Computed values

Compound & Space group & Theory & Formation energy [eV per atom] \\
\hline
HgPd₃KS₂ & R3̄m, No. 166 & DFT (r2SCAN) & -0.6 \\
Ta₃Hg₂S₆ & Amm2, No. 38 & r2SCAN+rVV10 & -1.0 \\